Simulation summary

Ga2Pd4Sc3 [#12]
functional: r²SCAN
states at the Fermi level: 0.46 per eV per atom

FeNb8 [#69]
functional: r²SCAN
density: 8.53 g/cm³

MnCoCuZn [F-43m]
functional: r²SCAN
reflectance (450 nm): 39 %
reflectance (550 nm): 57 %
reflectance (633 nm): 59 %
reflectance (650 nm): 61 %

HfRh5Ga4 [P4/mmm]
functional: r²SCAN
theoretical band gap: 0.00 eV